Calculated properties

When a (001)-oriented Y2C2Te surface (Pnma) is calculated with r²SCAN+rVV10, the surface energy per unit area is 1.00 J/m².
We ran DFT (LDA) on TiNbB4 (Pmmm) and found that its mass density is 5.95 g/cm³, its formation energy ΔE_cp relative to the most competing phases is -3 meV/atom and its Fermi-level density of states is 0.24 per eV per atom.